Calculated properties

Crystal & Space group & Functional & Result \\
\hline
Cs2HfSeS2 & Cmcm & r²SCAN+rVV10 & number of electrons in occupied 5p states per Cs atom 6.0; centroid of the occupied Cs 5p PDOS (E_VBM = 0) -7.89 eV; number of electrons in occupied 5d states per Hf atom 2.7; number of electrons in occupied 4p states per Se atom 4.9; centroid of the occupied Se 4p PDOS (E_VBM = 0) -1.00 eV; number of electrons in occupied 3p states per S atom 4.9 \\
calcium silicon nitride (CaSiN2) & Pbca & r²SCAN & number of electrons in occupied 3p states per Si atom 1.2; centroid of the occupied Si 3p PDOS (E_VBM = 0) -4.30 eV; number of electrons in occupied 2p states per N atom 4.7; centroid of the occupied N 2p PDOS (E_VBM = 0) -2.36 eV \\
Zr2AuGa3 & Cm & r²SCAN & number of electrons in occupied 4d states per Zr atom 3.1; barycentre of the filled part of the Zr 4d band referenced to the Fermi energy -2.00 eV; number of electrons in occupied 5d states per Au atom 9.5; barycentre of the filled part of the Au 5d band referenced to the Fermi energy -5.60 eV; number of electrons in occupied 4s states per Ga atom 1.0; barycentre of the filled part of the Ga 4s band referenced to the Fermi energy -7.30 eV \\
Mn2FeAl & Imm2 & r²SCAN & number of electrons in occupied 3d states per Mn atom 5.7; barycentre of the filled part of the Mn 3d band referenced to the Fermi energy -2.62 eV; number of electrons in occupied 3d states per Fe atom 6.9; barycentre of the filled part of the Fe 3d band referenced to the Fermi energy -2.06 eV; number of electrons in occupied 3p states per Al atom 2.7; barycentre of the filled part of the Al 3p band referenced to the Fermi energy -3.50 eV \\
Sr5Cd4In & P4/mmm & r²SCAN & number of electrons in occupied 4d states per Cd atom 10; barycentre of the filled part of the Cd 4d band referenced to the Fermi energy -8.94 eV; number of electrons in occupied 5s states per In atom 1.7; barycentre of the filled part of the In 5s band referenced to the Fermi energy -5.07 eV; number of electrons in occupied 5p states per In atom 2.9; barycentre of the filled part of the In 5p band referenced to the Fermi energy -1.11 eV \\
B11 TiAu & P4/nmm & r²SCAN & number of electrons in occupied 3d states per Ti atom 2.9; barycentre of the filled part of the Ti 3d band referenced to the Fermi energy -1.57 eV; number of electrons in occupied 5d states per Au atom 9.6; barycentre of the filled part of the Au 5d band referenced to the Fermi energy -5.19 eV \\
Rb3AuI2 & Immm & r²SCAN+rVV10 & number of electrons in occupied 4p states per Rb atom 6.0; centroid of the occupied Rb 4p PDOS (E_VBM = 0) -9.81 eV; number of electrons in occupied 5d states per Au atom 10; centroid of the occupied Au 5d PDOS (E_VBM = 0) -0.96 eV; number of electrons in occupied 5p states per I atom 5.7; centroid of the occupied I 5p PDOS (E_VBM = 0) -0.93 eV \\
Ni2PtCu2Ga2 & C2/m & r²SCAN & number of electrons in occupied 4s states per Ga atom 1.2; barycentre of the filled part of the Ga 4s band referenced to the Fermi energy -7.43 eV; number of electrons in occupied 4p states per Ga atom 2.5; barycentre of the filled part of the Ga 4p band referenced to the Fermi energy -4.29 eV \\